Calculated properties

- Bi in the symmetric tilt Σ3(112)/[1-10] GB of fcc Cu, one impurity atom per 0.63 nm²: DFT (r2SCAN) (remark: only its sign was checked against measurements) Rice-Wang change in work of separation per solute atom, solute left in its as-cleaved position (negative if embrittling) -1.49 eV, change in ideal work of separation per area, solute remaining where cleavage leaves it -0.38 J m-2
- gas-phase reaction BMe2(nPr) → BHMe2 + propene: ωB97M(2)//ωB97M-V (remark: the same calculation in ωB97M-V missed its lab check) enthalpy of activation, ΔH‡, at T = 298 K for one step 132.0 kJ mol⁻¹
- pair of neutral B and Ar atoms in vacuum, b = 0 trajectory on the lowest electronic state found, as a function of relative translational energy: scalar-relativistic PBE0 (remark: not checked against measurements) classical turning point at 1 eV 1.924 angstrom, classical turning point at 3 eV 1.561 angstrom, classical turning point at 10 eV 1.237 angstrom, classical turning point at 30 eV 0.992 angstrom, classical turning point at 100 eV 0.731 angstrom, classical turning point at 300 eV 0.4824 angstrom
- Pt3 cluster adsorbed on the bare WC(0001) surface with W termination, before reaction with the surface: DFT-PBEsol (remark: the same calculation in r2SCAN+rVV10 missed its lab check) energy of the heaped or upright form less the flat-lying form 2.55 eV
- fourth transition state in the aqueous cleavage of the Si-O bond of SiF3-OSi(OH)2F (a cluster model of SiO2) by HF, 3 further explicit waters, etchant at 1 mol/L, associative path; at this point: Si-O breaks: ωB97M-V/SMD//B3LYP-D4 IAO partial charge of the central Si 2.08 e, charge of the departing O atom in the intrinsic atomic orbital basis -0.90 e
- single magnesium atom substituted into the iridium lattice 1.8 Å beneath the (100) face: BEEF-vdW on rescaled rev-vdW-DF2 geometries (remark: the same calculation in rev-vdW-DF2 missed its lab check on pure metals; the real surface reconstructs, unlike this one) substitution energy of Mg for Ir relative to bulk Mg and bulk Ir -0.67 eV, solute segregation energy (zero at the corresponding site 3.8 Å deep, negative where this site is more stable) -0.12 eV
- polar orthorhombic hafnium(IV) oxide (Pca2₁, No. 29), As in an interstitial position (Asᵢ): r²SCAN with HSE06 band edges (remark: a lower state may be missing; such peaks were too low in GaN) photoluminescence peak energy for radiative recombination of a valence-band hole with the defect in charge state -1 1.93 eV
- elemental silicon-I, Rh at a substitutional site (Rh_Si), net magnetization 1 μB (q = 0), 0 μB (q = -1): DFT (r2SCAN) (remark: from an extrapolated curve; such barriers missed their lab check, and real ones can be far lower) classical hole capture barrier at charge -1 from the configuration coordinate diagram 0.60 eV
- amorphous InGaZnO₄ cooled from the melt at 3 K/ps, O atom (bonded to 3 Ga at 1.86 to 2.10 Å), non-defective cell, melt-quench realization 1: LAK on r²SCAN geometries (remark: such values missed their lab check; a learned potential made the glass) ¹⁷O C_Q 4.51 MHz
- Ce-substituted Pca2₁ ZrO₂, 6.25% of cation sites, (001) film, 0% biaxial strain, Zr₃₀Ce₂O₆₄ SQS cell, homogeneous polarization switching via the tetragonal phase: r²SCAN+rVV10 cell volume per cation at the saddle point 34.45 Å^3, theoretical VBM–CBM gap (at the transition state) 2.60 eV
- decomposition of surface-bound CHCOH to surface-bound CCOH and hydrogen adatom on Rh(211): r²SCAN+rVV10//rev-vdW-DF2 (remark: not checked against measurements; the slab's lower magnetic state isn't used) reaction energy with each species adsorbed separately -0.24 eV
- w-Al₀.₇₅Sc₀.₂₅N with 6.25% Si and 2.08% compensating vacancies on the cation sublattice, (0001) thin film under -3% biaxial strain, one quasirandom Al₃₂Sc₁₂Si₃N₄₈ supercell: DFT (r2SCAN) (remark: not checked against measurements) static k value perpendicular to the c-axis at fixed strain 9.07, c-axis static dielectric constant, strain-clamped 11.30
- amorphous SiO2 with 4.1 Si-CH3 per nm², etch step (*O)3Si(CH3) + HF(g) + H2O(g) → (*O)3SiF + CH4(g) + H2O(g) (HF replacing CH3, with H2O as the proton's relay), at a site where one Si atom starts bonded to O at 1.62, O at 1.64, O at 1.67, C at 1.85 Å, 1.45 nm² cell: ωB97M-V//r²SCAN+rVV10 with a CCSD(T) cluster correction (remark: not checked against measurements; may include the release of crowding strain; one patch of a glass that a learned potential made; one site of one small amorphous model) energy of the separated products relative to the separated reactants -1.68 eV, reaction energy before product desorption, relative to the separated reactants -2.04 eV, E_des of both gaseous products 0.36 eV
- gas-phase reaction AsH3 + H2O → AsH2(OH) + H2: CCSD(T)//PBE0-D3(BJ) (remark: not checked against measurements; the barrier from the reactants' complex may be much higher) single-step enthalpy barrier at 298 K from separated reactants 259.1 kJ mol⁻¹
- (Mg, H) co-doped rutile TiO₂ (1 Ti-site Mg and 2 interstitial H in 8 f.u.), lowest in energy of the arrangements tried, relaxed to σij = 0, Cm space group, indexed on the ideal rutile cell with a ≤ b: DFT (LDA) (remark: the same calculation in PBEsol on the r2SCAN+rVV10 structure missed its lab check) clamped-ion permittivity ε∞,a 6.19, b-axis optical permittivity 6.24, optical permittivity ε∞ along c 7.19
- silyl-transfer reaction NbI₅ + SiH₄ → Nb(SiH₃)I₄ + HI in the gas phase: r²SCAN-D4//ωB97X-D3(BJ) (remark: not checked against measurements) activation enthalpy at 298 K relative to the separated reactants on the singlet surface 90.8 kJ mol⁻¹